MS0 gives the Cd_Mn defect in Co4 Mn1 Y1 [F-43m, no. 216] (1 of 4 replaced) (remark: doubtful: it includes the strain energy of another functional's geometry) a substitution energy of -0.91 eV.
r²SCAN+D3(BJ) gives the Na_i^{0} defect in F6 Ir1 Na1 Rb1 [P312, no. 149] (27-atom supercell) a net spin moment of the cell of 2 μB and a largest spin moment on one atom of 0.404 μB.
PBEsol+U gives K2 Ni1 O2 [I4/mmm, no. 139] a magnetic moment of 0.40 μB per atom.
r2SCAN gives Mo1 Na1 O2 [P-1, no. 2] a lattice constant a of 5.773 Å, a lattice constant b of 5.837 Å and a lattice constant c of 6.619 Å.
r²SCAN+SOC gives Ru5Pt [P-62m] a density of states within about 0.4 eV of the Fermi level of 0.902 states/eV per atom.
PET-OMAD-S (machine-learned potential) predicts that La4RuZn2 [C2/m] (remark: without LO-TO splitting) has a highest zone-center phonon of 198 cm⁻¹.
LDA gives a (010) film of Al1 Ce2 Ru2 (~10 Å thick, outermost Ce replaced by Lu) (remark: doubtful: the cells may differ in a second way, such as a distortion that only some of them made, so their differences needn't come from the stated change) a density of states within about 0.2 eV of the Fermi level of 1.048 states/eV per atom.
r2SCAN predicts that the (010) surface plane of Ca1 Cl1 Cs2 I3 [Immm, no. 71] (film thickness 15.1 Å) has an ionization energy of 5.70 eV.
HSE06 predicts that the Cd_In defect in In1 Pt7 [Fm-3m, no. 225] (1 of 8 replaced) has a density of states within about 0.4 eV of the Fermi level of 0.915 states/eV per atom.
MVS predicts that a neutral Ta interstitial in TaNbC2 [P31m] (36-atom cell) has a density of states within about 0.4 eV of the Fermi level of 0.445 states/eV per atom.
r²SCAN+SOC predicts that the Vac_Sr^{0} defect in Ba1 Ge2 Sr1 [Pmc21, no. 26] (32-atom supercell) has a density of states within about 0.4 eV of the Fermi level of 0.319 states/eV per atom.
PET-OMAD-S (machine-learned potential) predicts that La5Se4S [I4/mmm] has a bulk modulus of 80 GPa.
BEEF-vdW gives the (110) surface plane of Co1 Mg1 Ru1 Si1 [F-43m, no. 216] (film thickness 10.3 Å) (remark: doubtful: it includes the strain energy of another functional's geometry) a surface energy of 1.74 J/m².
HSE06 gives Cd1 Cu1 Ga1 Hg1 Se4 [C2, no. 5] (remark: doubtful: it includes the strain energy of another functional's geometry) an energy of mixing from CuHg2GaSe4 and CuCd2GaSe4 in the I-42m structure of -0.111 meV/atom.
PET-OMat-S (machine-learned potential) gives In1 Pd1 Zr6 [I4/mmm, no. 139] a bulk modulus of 95 GPa.
HISS+SOC predicts that the (010) surface plane of F8 Ga2 Ti1 [C2/m, no. 12] (film thickness 6.9 Å) has a theoretical band gap of 5.14 eV.
r²SCAN+SOC gives YPt5As [P4/mmm] a density of states within about 0.4 eV of the Fermi level of 0.257 states/eV per atom.
MACE-MPA-0 (machine-learned potential) gives the Cd_Zn^{0} defect in Cd3 Se4 Zn1 [P-43m, no. 215] (32-atom simulation cell, with respect to the elemental phases) a formation energy of 0.15 eV.
HSE06 predicts that a neutral C vacancy in Sc3C2 [P-3m1] (35-atom cell) has a density of states within about 0.4 eV of the Fermi level of 0.304 states/eV per atom.
HSE12s predicts that the (100) surface of Ru2NiCuAl4 [I4mm] (6.0 Å film) (remark: doubtful: it includes the strain energy of another functional's geometry) has a surface energy of 2.15 J/m².
PBEsol gives the (11-20) surface of LuPtP [P-6m2] (4.1 Å film) a density of states within about 0.2 eV of the Fermi level of 0.644 states/eV per atom.
r2SCAN predicts that the (010) surface plane of Co1 Fe2 Ni3 [Cmmm, no. 65] (film thickness 10.4 Å) has a work function of 4.66 eV.
MACE-MPA-0 (machine-learned potential) predicts that Ga1 N6 Sc5 [C2/m, no. 12] has a lowest optical phonon at the zone centre (negative if imaginary) of 108.2 cm⁻¹.
PBEsol gives a (100) film of Sc4GeS3 (about 8 Å thick, with In for the outermost Sc) a mean distance to the nearest neighbour of 2.610 Å, a height between the outermost atoms of 7.372 Å and a distance from a replaced site to the nearest atom of the rest of the film of 2.580 Å.